A surface Ru atom (bonded to 9 Ru, and to O and C of the adsorbate; level with the adsorbate-free surface's top heavy atom; one of 2 alike) beside intact adsorbed Co(CO)3(NO) on clean Ru(0001) surface (adsorption density 0.99 nm⁻²) was studied in r2SCAN ΔSCF on r2SCAN+rVV10 geometries (remark: its lab check passed, but had no case like this; partly dissociated, with a bond stretched by over 18%), where its core-level Ru 3d5/2 binding energy (from the Fermi level, calibrated to one measured line) equals 279.80 eV, its core-level Ru 3d5/2 binding-energy shift (relative to the substrate's own line) equals -0.20 eV, its initial-state part of the Ru 3d5/2 shift (relative to the substrate's own line) equals -0.15 eV and its final-state (screening) part of the Ru 3d5/2 shift (relative to the substrate's own line) equals -0.05 eV.